rhombohedral W2TaN3 in R32, No. 155
functional: r2SCAN meta-GGA
C33: 754.6 GPa
C44: 161.8 GPa
polycrystalline Poisson's ratio ν (Hill average): 0.279
longitudinal wave speed cL in a polycrystal: 6.429 km s⁻¹
vt (polycrystal): 3.557 km s⁻¹
θD from the mean sound velocity: 541.1 K

tetragonal Al4Ru5W in P4/mmm, No. 123
functional: DFT (PBEsol)
C33: 353.3 GPa
C44: 135.5 GPa
polycrystalline Poisson's ratio ν (Hill average): 0.294
longitudinal wave speed cL in a polycrystal: 6.250 km s⁻¹
vt (polycrystal): 3.374 km s⁻¹
θD from the mean sound velocity: 471.1 K

rhombohedral Mo2W3Ta2 in R-3m, No. 166
functional: DFT (PBEsol)
C33: 410.2 GPa
C44: 138.8 GPa
polycrystalline Poisson's ratio ν (Hill average): 0.306
longitudinal wave speed cL in a polycrystal: 5.220 km s⁻¹
vt (polycrystal): 2.760 km s⁻¹
θD from the mean sound velocity: 364.4 K

In4GaN5 in I-4
functional: r2SCAN meta-GGA
C33: 197.0 GPa
C44: 95.29 GPa
polycrystalline Poisson's ratio ν (Hill average): 0.314
Vickers hardness (empirical model): 9.623 GPa
longitudinal wave speed cL in a polycrystal: 5.879 km s⁻¹
vt (polycrystal): 3.064 km s⁻¹

trigonal PtTaHf2S8 in P3m1, No. 156
functional: rVV10
C33: 43.79 GPa
C44: 12.95 GPa
polycrystalline Poisson's ratio ν (Hill average): 0.241

Zr2RuNiBi2 in I-42d
functional: r2SCAN meta-GGA
C33: 220.3 GPa
C44: 54.80 GPa
polycrystalline Poisson's ratio ν (Hill average): 0.294
longitudinal wave speed cL in a polycrystal: 4.564 km s⁻¹
vt (polycrystal): 2.466 km s⁻¹
θD from the mean sound velocity: 296.4 K

tetragonal RhLa3Se2 in I4/mmm, No. 139
functional: DFT (PBEsol)
C33: 162.9 GPa
C44: 25.26 GPa
polycrystalline Poisson's ratio ν (Hill average): 0.307
longitudinal wave speed cL in a polycrystal: 4.054 km s⁻¹
vt (polycrystal): 2.140 km s⁻¹
θD from the mean sound velocity: 237.8 K

Hf4Ru3Zn in P4/mmm
functional: r2SCAN meta-GGA
C33: 276.5 GPa
C44: 87.61 GPa
polycrystalline Poisson's ratio ν (Hill average): 0.277
longitudinal wave speed cL in a polycrystal: 4.829 km s⁻¹
vt (polycrystal): 2.683 km s⁻¹
θD from the mean sound velocity: 345.6 K

trigonal Ac2SeTeH2 in P-3m1, No. 164, same cell size and shape as Ac2SeTeF2
functional: DFT (PBEsol)
C33: 90.17 GPa
C44: 38.78 GPa
polycrystalline Poisson's ratio ν (Hill average): 0.209
longitudinal wave speed cL in a polycrystal: 3.660 km s⁻¹
vt (polycrystal): 2.219 km s⁻¹
θD from the mean sound velocity: 253.3 K

tetragonal ZnHg2MgTe4 in P-4m2, No. 115, same cell size and shape as CdHg2ZnTe4
functional: DFT (PBEsol)
C33: 53.02 GPa
C44: 19.67 GPa
polycrystalline Poisson's ratio ν (Hill average): 0.337
longitudinal wave speed cL in a polycrystal: 3.084 km s⁻¹
vt (polycrystal): 1.530 km s⁻¹
θD from the mean sound velocity: 159.9 K

tetragonal Sn2AuPd9 in P4/mmm, No. 123
functional: r2SCAN meta-GGA
C33: 203.8 GPa
C44: 59.03 GPa
polycrystalline Poisson's ratio ν (Hill average): 0.392
longitudinal wave speed cL in a polycrystal: 4.270 km s⁻¹
vt (polycrystal): 1.798 km s⁻¹
θD from the mean sound velocity: 240.9 K

tetragonal Co2Mg2Si in P4/mbm, No. 127, same cell size and shape as Mg2Co2Ge
functional: DFT (PBEsol)
C33: 163.9 GPa
C44: 55.11 GPa
polycrystalline Poisson's ratio ν (Hill average): 0.263
longitudinal wave speed cL in a polycrystal: 6.247 km s⁻¹
vt (polycrystal): 3.542 km s⁻¹
θD from the mean sound velocity: 480.8 K

CaIn2Te4 in I422
functional: DFT (PBEsol)
C33: 73.79 GPa
C44: 17.05 GPa
polycrystalline Poisson's ratio ν (Hill average): 0.306

trigonal AlInPSb in P3m1, No. 156
functional: AM05
C33: 117.6 GPa
C44: 22.69 GPa
polycrystalline Poisson's ratio ν (Hill average): 0.288
Vickers hardness (empirical model): 4.097 GPa
longitudinal wave speed cL in a polycrystal: 4.520 km s⁻¹
vt (polycrystal): 2.468 km s⁻¹

tetragonal Ta2CuSb3 in P-4m2, No. 115
functional: optB88-vdW
C33: 230.9 GPa
C44: 72.36 GPa
polycrystalline Poisson's ratio ν (Hill average): 0.262
longitudinal wave speed cL in a polycrystal: 4.517 km s⁻¹
vt (polycrystal): 2.567 km s⁻¹
θD from the mean sound velocity: 310.9 K

rhombohedral SnIn2Au2Sb in R3m, No. 160
functional: HSE06 hybrid DFT
C33: 94.69 GPa
C44: 10.67 GPa
polycrystalline Poisson's ratio ν (Hill average): 0.408
longitudinal wave speed cL in a polycrystal: 3.032 km s⁻¹
vt (polycrystal): 1.198 km s⁻¹
θD from the mean sound velocity: 138.5 K

tetragonal AgAuTi in I4mm, No. 107, same cell size and shape as ScAuAg
functional: r2SCAN meta-GGA
C33: 152.6 GPa
C44: 46.54 GPa
maximum site-projected spin moment: 0.642 Bohr magnetons

tetragonal La2Mg2Sb2O in I4/mmm, No. 139
functional: HSE06 hybrid DFT
C33: 145.0 GPa
C44: 36.13 GPa
polycrystalline Poisson's ratio ν (Hill average): 0.246
longitudinal wave speed cL in a polycrystal: 4.701 km s⁻¹
vt (polycrystal): 2.730 km s⁻¹
θD from the mean sound velocity: 316.0 K

tetragonal CoIrOs4Si2 in P-4m2, No. 115
functional: DFT-LDA
C33: 505.6 GPa
C44: 144.4 GPa
polycrystalline Poisson's ratio ν (Hill average): 0.350
longitudinal wave speed cL in a polycrystal: 5.410 km s⁻¹
vt (polycrystal): 2.598 km s⁻¹
θD from the mean sound velocity: 371.6 K

hexagonal In5NiY3 in P-62m, No. 189
functional: r2SCAN meta-GGA
C33: 119.7 GPa
C44: 65.26 GPa
polycrystalline Poisson's ratio ν (Hill average): 0.231
longitudinal wave speed cL in a polycrystal: 4.433 km s⁻¹
vt (polycrystal): 2.622 km s⁻¹
θD from the mean sound velocity: 302.0 K

Nb3Ta2Mo2 in R-3m
functional: DFT (PBEsol)
C33: 315.2 GPa
C44: 77.77 GPa
polycrystalline Poisson's ratio ν (Hill average): 0.382
longitudinal wave speed cL in a polycrystal: 4.963 km s⁻¹
vt (polycrystal): 2.171 km s⁻¹
θD from the mean sound velocity: 284.9 K

trigonal AgNiBa6 in P-31c, No. 163
functional: DFT (PBEsol)
C33: 25.45 GPa
C44: 6.90 GPa
polycrystalline Poisson's ratio ν (Hill average): 0.264
longitudinal wave speed cL in a polycrystal: 2.276 km s⁻¹
vt (polycrystal): 1.289 km s⁻¹
θD from the mean sound velocity: 117.7 K

hexagonal Zr3Hf3GeSi2 in P-62m, No. 189
functional: DFT (PBEsol)
C33: 193.2 GPa
C44: 90.73 GPa
polycrystalline Poisson's ratio ν (Hill average): 0.272
longitudinal wave speed cL in a polycrystal: 5.121 km s⁻¹
vt (polycrystal): 2.868 km s⁻¹
θD from the mean sound velocity: 355.6 K

trigonal ZrTaHf2S8 in P3m1, No. 156
functional: r2SCAN+rVV10
C33: 39.71 GPa
C44: 11.44 GPa
polycrystalline Poisson's ratio ν (Hill average): 0.219